Simulation summary

Q: What does r2SCAN give for rhombohedral LaGaO3 (+3.6% uniaxial strain along [1-100])?
A: The lowest optical phonon at the zone centre (negative if imaginary) is 36.83 cm⁻¹, the mean electronic relative permittivity is 4.671 and the long-wavelength refractive index (mean over directions) is 2.161.

Task: estimate the PBEsol result for RbC2N2Br (No. 12).
Answer: lowest optical phonon at the zone centre (negative if imaginary) -94.32 cm⁻¹, mean electronic relative permittivity 2.268 and long-wavelength refractive index (mean over directions) 1.506

Q: What does PBEsol give for hexagonal Ni3Sn (+2.4% uniaxial strain along [1-100])?
A: The lowest optical phonon at the zone centre (negative if imaginary) is 97.11 cm⁻¹.

Q: What does r2SCAN+D3(BJ) give for TiSn2Se6 (C2/m) (on the lattice of HfSn2Se6)?
A: The lowest optical phonon at the zone centre (negative if imaginary) is -108.3 cm⁻¹.

Task: estimate the SevenNet-l3i5+D3(BJ) (machine-learned potential) result for InSbF6 (No. 12).
Answer: lowest optical phonon at the zone centre (negative if imaginary) -46.21 cm⁻¹

Q: What does PET-MAD-S 1.6 (machine-learned potential) give for NbTi5C6 (P-3m1) (+3% uniaxial strain along [0001])?
A: The lowest optical phonon at the zone centre (negative if imaginary) is 102.0 cm⁻¹.

Q: What does PET-OMat-S (machine-learned potential) give for Hf2N (P-3m1)?
A: The lowest optical phonon at the zone centre (negative if imaginary) is 106.9 cm⁻¹.

Task: estimate the MACE-MPA-0 (machine-learned potential) result for Li2TlAsBr6 (R-3).
Answer: lowest optical phonon at the zone centre (negative if imaginary) 21.87 cm⁻¹